| Formula | Method | Energy relative to the starting structure [eV] |
|---|---|---|
| Si: silicon with 1 P and 2 Sb added, and 4 Si removed, in charge state +2, structure ee7ad8 | PBEsol | -0.34 |